Calculated properties

Q: What does transition-state theory on rev-vdW-DF2//r²SCAN+rVV10 give for the reaction SiH3Cl → SiH3* + Cl* on a-HfO2 with a surface OH coverage of 6.7 per nm² (1.19 nm² slab cell, gas phase at 10 Pa) (remark: this method missed its lab check on sticking probabilities; a lower path may exist; an adduct forms first, over the path's highest saddle; one patch of a glass that a learned potential made)?
A: The log10 of the rate constant of the reaction from the adsorbed state in s⁻¹ (250 °C) is 12.6 and the log10 of the forward rate per site in s⁻¹, ignoring the reverse reaction (250 °C) is 2.7.

Q: What does transition-state theory on rev-vdW-DF2//r²SCAN+rVV10 give for the reaction SiH2(NEt2)2 → SiH(NEt2)2* + H* (SiH2(NEt2)2 = bis(diethylamino)silane) at a full inhibitor layer of butanethiol (bound by BuSH → C4H9S* + ½ H2; 5.7 per nm²) on clean Ru(0001) surface (1.57 nm² slab cell, gas phase at 10 Pa) (remark: not checked against measurements; a surface atom is drawn up, over an unknown barrier; from a constrained structure, not a true saddle; the inhibitors move aside, over an unknown barrier; with estimated vibrations)?
A: The log10 of the rate constant of the reaction from the adsorbed state in s⁻¹ (250 °C) is -47.6.

Task: estimate the transition-state theory on rev-vdW-DF2//r²SCAN+rVV10 result for the reaction HfCp2Me2 → HfC11H13* + CH3* (HfCp2Me2 = bis(cyclopentadienyl)dimethylhafnium) at a full inhibitor layer of 3-hexyne (bound by hexyne → C6H9* + ½ H2; 2.7 per nm²) on clean Cu(111) surface (1.48 nm² slab cell, gas phase at 10 Pa) (remark: not checked against measurements; a higher saddle may lie on the way; a surface atom is drawn up, over an unknown barrier; an unconfirmed saddle; with estimated vibrations).
Answer: log10 of the rate constant of the reaction from the adsorbed state in s⁻¹ (250 °C) -23.8

Task: estimate the transition-state theory on rev-vdW-DF2//r²SCAN+rVV10 result for the reaction MoO2(acac)2 → MoO2(acac)* + acac* (MoO2(acac)2 = bis(acetylacetonato)dioxomolybdenum) on clean Pt(111) surface (1.67 nm² slab cell, gas phase at 10 Pa) (remark: this method missed its lab check on sticking probabilities; a lower path may exist; a structure isn't fully relaxed; the saddle covers only part of the step; with estimated vibrations).
Answer: log10 of the rate constant of the reaction from the adsorbed state in s⁻¹ (250 °C) 1.6

Q: What does transition-state theory on HSE06-D3(BJ)//r²SCAN+rVV10 give for the reaction [C5H4N]H* + HfCl4 → [C5H4N]HfCl3* + HCl at a full inhibitor layer of pyridine (bound by pyridine → C5H4N* + H*; 2.0 per nm²) on Mo native oxide, modeled as a-MoO3 with 4.1 OH/nm² (1.46 nm² slab cell, gas phase at 10 Pa) (remark: not checked against measurements; from a constrained structure, not a true saddle; its electronic state is in doubt; one patch of a glass that a learned potential made; with estimated vibrations)?
A: The log10 of the rate constant of the reaction from the adsorbed state in s⁻¹ (250 °C) is -14.6.

Q: What does transition-state theory on rev-vdW-DF2//r²SCAN+rVV10 give for the reaction GaCl3 → GaCl2* + Cl* at a full inhibitor layer of aniline (bound by aniline → C6H6N* + ½ H2; 4.5 per nm²) on bare TiN(100) surface (1.78 nm² slab cell, gas phase at 10 Pa) (remark: not checked against measurements; from a constrained structure, not a true saddle; its electronic state is in doubt; other bonds change too; the top may be a constrained point on the way into the layer; with estimated vibrations)?
A: The log10 of the rate constant of the reaction from the adsorbed state in s⁻¹ (250 °C) is 1.7.

Q: What does transition-state theory on rev-vdW-DF2//r²SCAN+rVV10 give for the reaction O-[C5H10F3Si]* + Ru(EtCp)2 → O-Ru(EtCp)* + [C5H10F3Si]EtCp (Ru(EtCp)2 = bis(ethylcyclopentadienyl)ruthenium) at a full inhibitor layer of (dimethylamino)dimethyl(3,3,3-trifluoropropyl)silane (bound by SiMe2(C2H4CF3)(NMe2) + H* → SiC5H10F3* + C2H7N; 2.1 per nm²) on a-SiO2 with a surface OH coverage of 4.1 per nm² (1.45 nm² slab cell, gas phase at 10 Pa) (remark: not checked against measurements; a higher saddle may lie on the way; one patch of a glass that a learned potential made; the slab has a lower form; with estimated vibrations)?
A: The log10 of the rate constant of the reaction from the adsorbed state in s⁻¹ (250 °C) is -22.0.

Q: What does transition-state theory on rev-vdW-DF2//r²SCAN+rVV10 give for the reaction Hf(NMe2)4 → Hf(NMe2)3* + NMe2* (Hf(NMe2)4 = tetrakis(dimethylamido)hafnium) at a full inhibitor layer of phenol (bound by phenol → C6H5O* + ½ H2; 2.7 per nm²) on bare W(110) (1.48 nm² cell, gas at 10 Pa) (remark: not checked against measurements; with estimated vibrations)?
A: The log10 of the rate constant of the reaction from the adsorbed state in s⁻¹ (250 °C) is -5.2.